First-principles data

α-cristobalite SiO2(101) with 4.9 single silanols per nm², reaction O-Hf(OiPr)3* → O-Hf(OH)(OiPr)2* + MeCH=CH2 (alkene elimination; following O-H* + Hf(OiPr)4 → O-Hf(OiPr)3* + iPrOH; the grafted Hf is bonded to one O and one OH of the surface), 1.63 nm² cell by transition-state theory on rev-vdW-DF2//r²SCAN+rVV10 (remark: not checked against measurements) -> log_10 of the elementary rate constant k in s⁻¹ for passage over the barrier at T = 100 °C -6.1, log_10 of the elementary rate constant k in s⁻¹ for passage over the barrier at T = 200 °C -2.2, log_10 of the elementary rate constant k in s⁻¹ for passage over the barrier at T = 300 °C 0.4, log_10 of the elementary rate constant k in s⁻¹ for passage over the barrier at T = 400 °C 2.3